Computed values

BEEF-vdW on rescaled rev-vdW-DF2 geometries gives one Cu atom filling a single Ir vacancy 0.8 Å beneath the Si-terminated (011) facet of IrSi (axes b < a < c) (remark: the same calculation in rev-vdW-DF2 missed its lab check on pure metals) an energy to replace one iridium atom with copper using the elemental solids as reservoirs of 0.59 eV and a segregation energy relative to the equivalent site 3.5 Å below the surface (negative if this site is favored) of -0.24 eV. BEEF-vdW on rescaled rev-vdW-DF2 geometries gives substitutional Ti at the Al site 2.2 Å below the Al/Ir-terminated IrAl(110) surface (remark: the same calculation in rev-vdW-DF2 missed its lab check on pure metals) an energy to replace one aluminum atom with titanium using the elemental solids as reservoirs of -0.23 eV and a segregation energy relative to the equivalent site 4.4 Å below the surface (negative if this site is favored) of -0.28 eV. rev-vdW-DF2 predicts that one Ti solute atom at a substitutional site 5.2 Å under the FM Ni(100) surface (remark: this method missed its lab check on pure metals) has an energy to replace one nickel atom with titanium, using solid titanium and ferromagnetic solid nickel as reservoirs of -1.58 eV. rev-vdW-DF2 predicts that a single Ti_Al defect in the first atomic layer of RuAl(110) (Al/Ru termination) (remark: this method missed its lab check on pure metals) has an energy to replace one aluminum atom with titanium using the elemental solids as reservoirs of -0.32 eV and a segregation energy relative to the equivalent site 4.2 Å below the surface (negative if this site is favored) of 0.32 eV. RPBE on rescaled rev-vdW-DF2 geometries gives Pt in place of one Si atom 3.0 Å below the Co/Si-terminated CoSi(100) surface (remark: the same calculation in rev-vdW-DF2 missed its lab check on pure metals; the clean slab may be magnetic) an energy to replace one silicon atom with platinum using the elemental solids as reservoirs of 1.98 eV. rev-vdW-DF2 gives a substitutional P atom in the top layer of W(110) (remark: this method missed its lab check on pure metals) a ΔE for host + PH3(g) → host with P in place of one W + 3/2 H2(g) + W(s) of -1.51 eV and a segregation energy relative to the equivalent site 4.4 Å below the surface (negative if this site is favored) of -2.41 eV. RPBE on r2SCAN geometries gives Ta-site W in amorphous TaC (mean over sites) (remark: not checked against measurements; a learned potential made the glass) a substitution energy relative to bulk W and bulk Ta of 1.07 eV. BEEF-vdW on rescaled rev-vdW-DF2 geometries gives substitutional Cu at the Ti site 4.2 Å below the Al-terminated γ-TiAl(110) surface (indices of the four-atom cell) (remark: the same calculation in rev-vdW-DF2 missed its lab check on pure metals) an energy to replace one titanium atom with copper using the elemental solids as reservoirs of 0.54 eV. rev-vdW-DF2 gives substitutional Ta on one Al site 2.3 Å below the Al-terminated θ-CuAl2(001) surface (remark: this method missed its lab check on pure metals) an energy to replace one aluminum atom with tantalum using the elemental solids as reservoirs of 0.69 eV and a segregation energy relative to the equivalent site 4.7 Å below the surface (negative if this site is favored) of 0.22 eV. r2SCAN+rVV10 on rescaled rev-vdW-DF2 geometries predicts that As in place of one Ti atom 2.8 Å below the Si/Ti-terminated C54-TiSi2(131) surface (axes a < b < c, As relaxes off the site) (remark: the same calculation in rev-vdW-DF2 missed its lab check on pure metals; metastable, as a structure with a displaced host atom lies lower) has a ΔE for host + AsH3(g) → host with As in place of one Ti + 3/2 H2(g) + Ti(s) of 3.64 eV and a segregation energy relative to the equivalent site 4.6 Å below the surface (negative if this site is favored) of -0.08 eV. rev-vdW-DF2 predicts that Ni substituting for one Si atom in the outermost atomic layer of Si-terminated TaSi2(10-12) (Ni relaxes off the site) (remark: this method missed its lab check on pure metals) has an energy of substituting an atom from ferromagnetic solid nickel for silicon, with the removed atom going to solid silicon of 1.31 eV and a segregation energy relative to the equivalent site 4.2 Å below the surface (negative if this site is favored) of 0.30 eV. BEEF-vdW on rescaled rev-vdW-DF2 geometries gives Ru in place of one Ti atom in the top plane of the Ti(0001) surface (remark: the same calculation in rev-vdW-DF2 missed its lab check on pure metals; magnetic, but relaxed without spin) an energy to replace one titanium atom with ruthenium using the elemental solids as reservoirs of -0.96 eV and a segregation energy relative to the equivalent site 4.5 Å below the surface (negative if this site is favored) of -0.46 eV. r2SCAN+rVV10 on rescaled rev-vdW-DF2 geometries predicts that substitutional Sb at the Al site 4.1 Å below the Al/Co-terminated CoAl(110) surface (remark: the same calculation in rev-vdW-DF2 missed its lab check on pure metals; the slab may have a lower magnetic state) has a ΔE for host + SbH3(g) → host with Sb in place of one Al + 3/2 H2(g) + Al(s) of 0.99 eV. r2SCAN+rVV10 on rescaled rev-vdW-DF2 geometries predicts that a single copper solute atom on a substitutional site 2.5 Å below the (111) surface of molybdenum (remark: the same calculation in rev-vdW-DF2 missed its lab check on pure metals) has an energy to replace one molybdenum atom with copper using the elemental solids as reservoirs of 1.44 eV. RPBE on rescaled rev-vdW-DF2 geometries predicts that a single Al_Rh defect on a site 2.2 Å under the stepped (211) surface of Rh (remark: the same calculation in rev-vdW-DF2 missed its lab check on pure metals) has an energy to replace one rhodium atom with aluminum using the elemental solids as reservoirs of -2.13 eV and a segregation energy relative to the equivalent site 4.5 Å below the surface (negative if this site is favored) of -0.45 eV. BEEF-vdW on rescaled rev-vdW-DF2 geometries predicts that Ni-terminated δ-Ni2Si(100) with Ru substituted for one Ni atom 3.8 Å below the surface (axes b < a < c) (remark: the same calculation in rev-vdW-DF2 missed its lab check on pure metals; the clean slab may be magnetic) has an energy to replace one nickel atom with ruthenium, using solid ruthenium and ferromagnetic solid nickel as reservoirs of 0.33 eV. r2SCAN+rVV10 on rescaled rev-vdW-DF2 geometries gives a substitutional Mn atom in the top layer of Cu(111) (remark: the same calculation in rev-vdW-DF2 missed its lab check on pure metals) a Mn-for-Cu replacement energy relative to a single Mn atom in vacuum and solid Cu of -3.49 eV and a segregation energy relative to the equivalent site 4.1 Å below the surface (negative if this site is favored) of -0.13 eV. rev-vdW-DF2 predicts that Sb substituting for one Si atom in the outermost atomic layer of Si-terminated PtSi(011) (axes b < a < c) (remark: this method missed its lab check on pure metals) has a ΔE for host + SbH3(g) → host with Sb in place of one Si + 3/2 H2(g) + Si(s) of -2.05 eV and a segregation energy relative to the equivalent site 5.1 Å below the surface (negative if this site is favored) of -2.13 eV. RPBE on rescaled rev-vdW-DF2 geometries predicts that the Br_Si defect 3.3 Å beneath the Ni/Si-terminated (010) surface of NiSi (axes b < a < c) (remark: the same calculation in rev-vdW-DF2 missed its lab check on pure metals) has a substitution energy of Br for Si (Br referenced to gas-phase HBr minus ½ H2, Si to solid Si) of 3.69 eV and a segregation energy relative to the equivalent site 5.0 Å below the surface (negative if this site is favored) of -0.05 eV. r2SCAN meta-GGA gives Ta-site Pt in amorphous Ta2N (mean over sites) (remark: not checked against measurements; a learned potential made the glass) a substitution energy relative to bulk Pt and bulk Ta of 1.11 eV. rev-vdW-DF2 predicts that a substitutional Al atom in the top layer of Ir(100) (remark: this method missed its lab check on pure metals; the real surface reconstructs, unlike this one) has an energy to replace one iridium atom with aluminum using the elemental solids as reservoirs of -1.79 eV and a segregation energy relative to the equivalent site 3.8 Å below the surface (negative if this site is favored) of -0.53 eV. r2SCAN+rVV10 on rescaled rev-vdW-DF2 geometries gives one Ag solute atom at a substitutional site 4.0 Å under the FM Co(0001) surface (remark: the same calculation in rev-vdW-DF2 missed its lab check on pure metals) an energy to replace one cobalt atom with silver, using solid silver and ferromagnetic solid cobalt as reservoirs of 1.73 eV. BEEF-vdW on rescaled rev-vdW-DF2 geometries predicts that one Pt atom filling a single Ta vacancy 1.3 Å beneath the Al-terminated (110) facet of Al3Ta (remark: the same calculation in rev-vdW-DF2 missed its lab check on pure metals) has an energy to replace one tantalum atom with platinum using the elemental solids as reservoirs of -0.11 eV and a segregation energy relative to the equivalent site 4.0 Å below the surface (negative if this site is favored) of 0.09 eV. RPBE on r2SCAN geometries predicts that Rh on Ta's site in amorphous Ta50N32O18 (mean over sites) (remark: not checked against measurements; a learned potential made the glass) has a substitution energy relative to bulk Rh and bulk Ta of 0.66 eV.